{"formula": "an O vacancy near the interface of amorphous HfO2 on monolayer WS2", "case": "4.3 Å into the amorphous HfO2 from interface 2, at a site bonded to 4 Hf", "xc": "HSE06+D3(BJ)", "remark": "one site in one model; shallow levels aren't counted; includes a wider rearrangement of the stack; a lower structure may be missing", "most stable charge state from VBM to CBM of ML WS2 [e]": 2}
{"formula": "reaction Rh(hfac)(CO)2* → Rh(CO)2* + hfac* on Rh(111) precovered with 7.6 O per nm²", "case": "1.57 nm² cell, hfac: hexafluoroacetylacetonate", "xc": "optB88-vdW//rev-vdW-DF2", "remark": "the same calculation in rev-vdW-DF2 missed its lab check on clean surfaces' barriers; the layer rearranges into a higher form than its reference, and a lower one may exist; the layer has a lower arrangement that the search missed; the barrier may be too high, as the path starts above the reactants' lowest state; the search may have missed a lower arrangement of the layer", "energy barrier for the surface reaction from the adsorbed initial state [eV]": 2.64}
{"formula": "rutile titanium dioxide", "case": "Tc atom occupying a Ti lattice site (Tc_Ti), charge -1, spin 1, about D2h symmetry, nucleus: Ti with 6 O at 1.92 to 1.98 Å, 3.6 Å from the atom with the most spin, mean of 4 alike", "xc": "DD-PBE0 on HSE06 geometries", "remark": "hardly checked against measurements for such a metal; much of the isotropic part may be the PAW potential's error; the orbital term is left out, and may be large", "A_iso(⁴⁷Ti) [MHz]": 0.32}
{"formula": "TiN (titanium nitride)", "sg": "Fm-3m, No. 225", "case": "open step (edge ∥ [11-2]) on the (111) surface (Ti termination), unreconstructed single-layer step, (153) vicinal, 4.5 Å terraces, lowest-energy PBEsol edge termination at midway chemical potentials, least-coordinated atom Ti with 3 neighbours, 1 excess N per period relative to bulk and terraces, N atom with 5 neighbours within 2.53 Å", "xc": "DFT (PBEsol)", "displacement Δz from the ideal bulk site along the outward normal of the vicinal surface [Å]": 0.08, "average bond length change relative to bulk [%]": -1.0}
{"formula": "polar o-HfO2 with 12.5% of the cations replaced by Sc and 3.12% of the O sites left vacant as compensation", "case": "on a (001) polar-phase template at +2% epitaxial strain, in its own energetically favored orientation, one Hf28Sc4O62 quasirandom configuration", "xc": "HSE06 on r2SCAN+rVV10 geometries", "remark": "not checked against measurements", "energy relative to the polar orthorhombic Pca2_1 film [meV per formula unit]": -9.4}
{"formula": "monoclinic hafnia", "sg": "P21/c, No. 14", "case": "Y atom occupying a Hf lattice site neighboring an Y atom occupying a Hf lattice site (Y_Hf–Y_Hf), charge -1, spin 1/2, about C1 symmetry, nucleus: Y with 7 O at 2.17 to 2.31 Å, part of the defect, 2.26 Å from the atom with the most spin", "xc": "PBEsol on HSE06 geometries", "remark": "a lower, rearranged state exists; the isotropic part lacks core polarization", "A_iso(⁸⁹Y) [MHz]": 2.98, "anisotropic ⁸⁹Y hyperfine parameter b (A∥ = a + 2b) [MHz]": -0.14}
{"formula": "bare InAs(110) surface", "case": "C atom (in C6H14N; bonded to 3 H and C; one of 4 alike) of the adsorbed product of the step SiH3(NiPr2) → SiH3* + NiPr2*, areal coverage of 0.64 per square nanometer", "xc": "r2SCAN ΔSCF on r2SCAN+rVV10 geometries", "remark": "its lab check passed, but had no case like this; the product may have lower forms", "EB(C 1s) (adsorbate-free surface E_vac = 0, calibrated to one experimental line) [eV]": 288.80}
{"formula": "corundum (aluminum oxide)", "case": "Mn atom occupying an Al lattice site (Mn_Al), charge +1, spin 3/2, about C3 symmetry, nucleus: Al with 6 O at 1.85 to 1.96 Å, 3.28 Å from the atom with the most spin, mean of 3 alike", "xc": "HSE06 hybrid DFT", "remark": "the isotropic part lacks core polarization", "isotropic ²⁷Al HFCC [MHz]": 2.11, "²⁷Al anisotropic hyperfine constant b (A∥ = a + 2b) [MHz]": 0.71}
{"formula": "the second intermediate in the aqueous cleavage of the Mo-O bond of MoO2(OH)-OMoO2OH (a cluster model of MoO3) by oxalic acid", "case": "3 further explicit waters, etchant at 1 mol/L, a path on which the metal first binds the new group; at this point: with the bond whole and a new group other than water on the metal", "xc": "ωB97M-V/SMD//B3LYP-D4", "bond order (Wiberg) of the Mo–O linkage to the departing fragment": 0.70, "IAO atomic charge at the Mo centre [e]": 1.87, "IAO partial charge of the leaving oxygen atom [e]": -0.75}
{"formula": "oxidative addition CoH(PF3)3(g) + NH3(g) → CoH2(NH2)(PF3)3(g)", "xc": "transition-state theory with Eckart tunneling on PBE0-D3(BJ)//ωB97X-D3(BJ)", "remark": "the same calculation in ωB97M-V missed its lab check on rates; a lower saddle may exist; needs a change of spin, so may be far slower; may be far slower at low pressure; the pair may be trapped as a complex; a path in another spin may be far faster", "log10 of the rate constant in cm³ molecule⁻¹ s⁻¹ (100 °C, quintet path, high-pressure limit)": -55.6, "log10 of the rate constant in cm³ molecule⁻¹ s⁻¹ (200 °C, quintet path, high-pressure limit)": -46.4, "log10 of the rate constant in cm³ molecule⁻¹ s⁻¹ (300 °C, quintet path, high-pressure limit)": -40.4, "log10 of the rate constant in cm³ molecule⁻¹ s⁻¹ (400 °C, quintet path, high-pressure limit)": -36.1}
{"formula": "aqueous-phase reaction of HF with SiF3-SiH2OH (Si cluster model) that breaks the Si-Si bond", "case": "1 M etchant, 3 more waters treated explicitly, associative channel", "xc": "ωB97M-V/SMD//B3LYP-D4", "remark": "this method missed its lab check", "gas-phase electronic energy component of the Gibbs free energy of activation at 25 °C [kJ/mol]": 124.7, "continuum solvation term of the activation Gibbs energy ΔG‡ at 25 °C [kJ/mol]": -41.7, "zero-point component ΔE_ZPE of the Gibbs activation energy at 25 °C [kJ/mol]": -1.6, "thermal enthalpy part of the Gibbs energy barrier at 25 °C [kJ/mol]": -1.4, "−TΔS‡ at 25 °C [kJ/mol]": 3.1}
{"formula": "Fe substituting for W next to O substituting for Se in free-standing single-layer 2H-WSe2", "xc": "HSE06 hybrid DFT", "remark": "not checked against measurements", "association energy (neutral defects, positive if bound) [eV]": 0.16}
{"formula": "amorphous mixed oxide of indium, gallium and zinc in the atomic proportions 2:3:1", "case": "Ga atom (bonded to 4 O; 3.82 Å from the defect) at an O vacancy (charge 0; the missing O was bonded to 2 Ga and 1 Zn; nearest metals Ga at 1.6 Å, Ga at 1.7 Å, Zn at 2.7 Å, Ga at 3.4 Å and Zn at 3.5 Å)", "xc": "LAK on r2SCAN geometries", "remark": "such values missed their lab check; a learned potential made the glass", "⁷¹Ga QCC (C_Q) [MHz]": 12.3}
{"formula": "h-boron nitride", "sg": "P63/mmc, No. 194", "case": "N vacancy neighboring H at an interstitial site (V_N–H_i), at the measured lattice, charge 0, atom: B with 2 N at 1.44 to 1.51 Å, 1.3 Å from the defect", "xc": "r2SCAN ΔSCF", "remark": "such values missed their lab check, which had only other elements", "ΔEB(B 1s) relative to the perfect crystal [eV]": -0.12, "B 1s initial-state CLS vs. defect-free bulk [eV]": 0.68, "final-state contribution to the B 1s core-level shift relative to the perfect crystal [eV]": -0.80}
{"formula": "InGaZnO4 (amorphous, surface OH: 6.9 nm⁻²)", "case": "band of the O-H stretch of OH bonded to two Zn (one mode per cell) at the reacting site before the step O-H* + AlMe3 → O-AlMe2* + CH4, computational cell 1.2 nm² in area", "xc": "DFT (PBEsol)", "remark": "one small patch, and a learned potential made the glass", "d_avg of the bonds involved in the stretching mode [Å]": 0.976}
{"formula": "2H-aluminum nitride", "case": "Y atom occupying an Al lattice site (Y_Al), total magnetic moment 1 μB for q = +1 and 0 μB for q = 0", "xc": "DD-r2SCAN", "remark": "such barriers missed their lab check, and real ones can be far lower", "classical hole trapping barrier from configuration-coordinate potential energy curves, defect charge 0 before capture [eV]": 0.01, "Marcus hole-capture barrier, q = 0 [eV]": 0.01}
{"formula": "amorphous In-Ga-Zn oxide (In:Ga:Zn = 3:1:1)", "case": "O atom (bonded to 1 In, 1 Ga and 1 Zn; 3.39 Å from the defect) at an O vacancy holding one H (charge +1; as H on metal; the missing O was bonded to 4 In; nearest metals In at 2.1 Å, In at 2.3 Å, In at 2.3 Å, In at 2.5 Å and In at 3.1 Å)", "xc": "r2SCAN meta-GGA", "remark": "such values missed their lab check; a learned potential made the glass", "¹⁷O quadrupolar coupling constant C_Q [MHz]": 4.33, "quadrupolar asymmetry": 0.52}
{"formula": "an N vacancy near the interface of HfO2 on GaN(0001)", "case": "0.9 Å into the GaN from interface 2, the N face, (000-1), of GaN against HfO2, total charge +2, reaction: H in the N vacancy → the vacancy + H on a nearby anion", "xc": "HSE06 + transition-state theory with a kT/h prefactor", "remark": "one path at one site in one model; the products have a lower arrangement; not checked against measurements", "log10 of the ZPE-corrected reverse rate constant in s⁻¹ at 125 °C": 0.5, "log10 of the ZPE-corrected reverse rate constant in s⁻¹ at 400 °C": 5.8}
{"formula": "hydroxylated β-Ga2O3(010), with 5.8 terminal OH and 5.8 bridging OH per nm²", "case": "Ga atom (in C4H10Ga; bonded to 2 C, and to 2 O of the surface) of the adsorbed product of the step O-H* + GaEt3 → O-GaEt2* + C2H6, coverage 0.73 per nm²", "xc": "PBEsol ΔSCF on r2SCAN+rVV10 geometries", "remark": "not checked against measurements; the product may have lower forms", "Ga 2p3/2 core-level binding-energy shift relative to Ga bonded to 3 C in gaseous GaEt3 [eV]": -0.85}
{"formula": "diffusion of the pair of substitutional Co and a vacancy on Al sites along the Σ3 (111)[1-10] symmetric tilt grain boundary in CsCl-type IrAl", "xc": "RPBE", "remark": "not checked against measurements; the defect probably lies lower away from the boundary; its electronic state is unsure", "segregation energy referenced to the identical defect in bulk IrAl (negative values favor segregation) [eV]": 1.93}
{"formula": "otherwise H-covered Si(110)", "case": "band of the Si-Si stretch of SiH3 bonded to Si (mixed with the motion of the slab's own bonds; one mode per cell) at the reacting site after the step SiH3CH3(g) → SiH3* + CH3* (at two bonded surface atoms (bare Si and bare Si)), 1.3 nm² cell", "xc": "rev-vdW-DF2", "remark": "not checked against measurements; the product may have lower forms; less sure, as it couples to atoms that were held", "infrared intensity per cell for polarization perpendicular to the surface [km/mol]": 0.0}
{"formula": "the aqueous cleavage of the Ta-O bond of TaO(OH)2-OTaO(OH)2 (a cluster model of Ta2O5) by H3PO4", "case": "6 further explicit waters, etchant at 1 mol/L, a path on which the metal first binds the new group", "xc": "r2SCAN-D4/SMD//B3LYP-D4", "remark": "this method missed its lab check; in ωB97M-V/SMD it lies below a neighboring minimum, so is no barrier from that side; includes the metal's uptake of water; the metal may hold too few waters; forms with a further bridge, which can be much lower, were left out", "TS2 free energy referenced to the free reactants (H-transfer step, T = 25 °C) [kJ/mol]": -116.0, "free energy of the H-transfer transition state TS3 relative to the isolated reactants at 25 °C [kJ/mol]": -92.0}
{"formula": "vacant Si site near the boundary between Al2O3 and a Si(001) substrate", "case": "4.6 Å into the Si from interface 2, the lower (001) face of Si against Al2O3, at a site bonded to 4 Si, Fermi level at the VBM of Si, against Si", "xc": "r2SCAN meta-GGA", "remark": "one site in one model; a nearby site is lower; a lower state of another sort isn't counted; not converged with the cell's size; not checked against measurements", "E_f (q = -2) [eV]": 4.71}
{"formula": "interstitial H near SiO2 on the (0001)/(000-1) faces of 4H-SiC, model 3", "case": "depth 5.0 Å in the amorphous SiO2 from interface 1 with the Si-face (0001) 4H-SiC, bonds to 1 O when charged +1, to 1 Si when charged -1", "xc": "r2SCAN meta-GGA", "remark": "one site in one model; shallow levels aren't counted", "favoured charge state with the Fermi energy at the 4H-SiC VBM [e]": 1, "stable charge state at the CBM of 4H-SiC [e]": -1}